1. BaYCuO3 (barium yttrium copper oxide) (space group P2_1/m, #11): DFT-r2SCAN density 5.30 g/cm³, energy above the convex hull of competing phases 57 meV/atom, atomization energy per atom 5.75 eV/atom
2. manganese(II) bromide (space group P-3, #147): r²SCAN+U+rVV10 shear modulus G 16 GPa, modulus of elasticity 40 GPa
3. BeGe5Sb2 (space group P-4m2): DFT-r2SCAN magnetic moment 0.00 μ_B/atom
4. Al2MoO6 (space group P21/c): DFT-r2SCAN density 4.34 g/cm³, atomization energy per atom 6.06 eV/atom
5. Mn2Ni3Si3 (manganese nickel silicide) (space group Pbam, #55): DFT-r2SCAN magnetic moment 0.00 μ_B/atom
6. FePO4 (space group P-42c): r²SCAN+U formation energy from the elements -2.09 eV/atom; vs experimental value: FePO4 (heterosite, Pnma): formation enthalpy = -299.6 kcal/mol, or -2.165 eV/atom
7. Y4Rh7Ge6 (space group I4/mmm): DFT-r2SCAN density 8.29 g/cm³, energy above the convex hull of competing phases 66 meV/atom, atomization energy per atom 5.51 eV/atom, density of states at the Fermi level 0.39 per eV per atom
8. NiTi6N7 (nickel titanium nitride) (space group R-3, #148), (21-31) surface: DFT-r2SCAN work function φ 3.98 eV
9. BiGa2O5 (bismuth gallium oxide) (space group P4/nmm, #129): r²SCAN+rVV10 (remark: the magnetic order is undecided) maximum local magnetic moment 0.33 μB, μ0M 0.12 T, Fermi-level spin polarization magnitude 97 %, energy of the lowest non-ferromagnetic order relative to the ferromagnetic state 2 meV per magnetic atom
10. Sr2Bi2NiMnGe2O12 (space group Cc), (010) surface: DFT-r2SCAN (remark: perhaps lowered by a distortion) surface formation energy 1.57 J/m2
11. Cr2VO5 (chromium vanadium oxide) (space group C2/c, #15): r²SCAN+U maximum local magnetic moment 2.37 μB, μ0M 0.03 T, energy of the lowest non-ferromagnetic order relative to the ferromagnetic state -34 meV per magnetic atom
12. Al2Si2O5(OH)4 (space group Cc, #9): r²SCAN+rVV10 formation energy from the elements -2.46 eV/atom; vs experimental value: formation enthalpy = -983.5 kcal/mol (dickite, 298 K)